With r2SCAN+rVV10, we obtain for MoO2Cl2 adsorbed on a full inhibitor layer of aniline (bound by aniline + OH* → C6H6N* + H2O; 4.2 per nm²) on a-HfO$_{2}$ with a surface OH coverage of 6.7 per nm² (1.19 nm² of surface per supercell) (remark: not checked against measurements; one patch of a glass that a learned potential made) a molecular adsorption energy, E(surface + molecule) − E(surface) − E(molecule) of -0.51 eV.
With PBEsol, we obtain for the band of the O-H stretch of OH bonded to Si (the higher in wavenumber of 2 such; 2 modes per cell) at the reacting site after the step Hf-O-H* + HfCl4 → Hf-O-HfCl3* + HCl (earlier: HfCl4 binds at O-H and loses Cl as HCl, then H2O replaces the grafted group's Cl with OH, releasing HCl (three times)) on α-cristobalite SiO2(101) with 4.9 single silanols per nm² (1.6 nm² cell) (remark: the product may have lower forms) a ⟨d⟩ of the stretching bonds of 0.976 Å.
With r2SCAN, we obtain for Si self-diffusion along the Σ5 (310)[001] symmetric tilt grain boundary in diamond-cubic Si (charge state of the defect: 0) (remark: not checked against measurements; a lower path may exist) an E$_{m}$ of the Si vacancy along [1$\bar{3}$0] of 1.54 eV, a self-interstitial migration barrier along [001] (Si) of 0.51 eV and a self-interstitial migration barrier along [1$\bar{3}$0] (Si) of 0.43 eV.
With r2SCAN + dilute-defect thermodynamics with r2SCAN vibrations, we obtain for Mo$_{i}$ in Mo (space group No. 229) (Mo-Mo split interstitial at an Mo site, axis close to ⟨22-1⟩) (remark: not checked against measurements) a log10 of the equilibrium defect concentration per lattice site at 400 °C of -52.1.